Calculated properties

[r²SCAN] CsLa2H2S2 (R-3m), (0001) slab, another cut of the same face: surface energy = 0.72 J/m2
[r²SCAN] Pt2BeAl (Fm-3m), (110) slab: surface energy = 1.25 J/m2
[vdW-DF3-opt2] NaBiCl6 (R-3), (0001) slab: surface energy = 0.12 J/m2
[PBE] CaLu3O2N2 (R-3m), (0001) slab: surface energy = 1.07 J/m2
[r²SCAN] BaPtSn3 (I4mm), (112) surface: surface energy = 0.65 J/m2
[r²SCAN] ThRu2Si2 (I4/mmm), (001) slab: surface energy = 1.65 J/m2
[r²SCAN+rVV10] PdWS2 (P6_3mc), (0001) slab (remark: perhaps lowered by a distortion): surface energy = 0.88 J/m2
[PBE] VZn3 (Pm-3m), (110) surface: surface energy = 1.79 J/m2
[r²SCAN] Li2ThN2 (P-3m1), (01-12) slab: surface energy = 0.99 J/m2
[r²SCAN+rVV10] PtPb (P6_3/mmc), (10-11) slab: surface energy = 1.21 J/m2
[r²SCAN+rVV10] Ba3IrC (Immm), (001) slab: surface energy = 0.28 J/m2
[r²SCAN+rVV10] BaInGeH (P3m1), (01-11) slab (remark: may be polar): surface energy = 0.92 J/m2
[r²SCAN+rVV10] Rb2Zn3O4 (Ibam), (101) slab: surface energy = 0.76 J/m2
[r²SCAN+rVV10] ZrRhZn (Cmcm), (130) surface: surface energy = 1.88 J/m2
[r²SCAN+rVV10] PtO (P42/mmc), (101) surface: surface energy = 1.41 J/m2
[r²SCAN] LiSrPtSb (F-43m), (210) slab (remark: perhaps lowered by a distortion): surface energy = 0.27 J/m2